DFT results

At the r²SCAN level, trisilicon tetranitride [P6<sub>3</sub>/m, no. 176] (β-Si3N4-type structure, in uniaxial strain normal to (0001), lateral lattice held) shows a distance between the Si-N neighbours that the load stretches most (at 0% tensile strain) of 1.735 Å, a distance between the Si-N neighbours that the load stretches most (at 1.2% tensile strain) of 1.746 Å, a distance between the Si-N neighbours that the load stretches most (at 3% tensile strain) of 1.763 Å, a distance between the Si-N neighbours that the load stretches most (at 6% tensile strain) of 1.792 Å, a distance between the Si-N neighbours that the load stretches most (at 9% tensile strain) of 1.825 Å and a distance between the Si-N neighbours that the load stretches most (at 12% tensile strain) of 1.858 Å.